La3Sn4Bi in I4/mcm, Pb substituting for Sn, 1 in 16
functional: PET-MAD-S 1.6 (machine-learned potential)
substitution energy: 0.20 eV

Ca₂IrPd₃Sn₄ in P4̄m2, In replacing Sn (site 1 of 3), substitution level 1/16
functional: PET-OMat-S (machine-learned potential)
substitution energy: 0.06 eV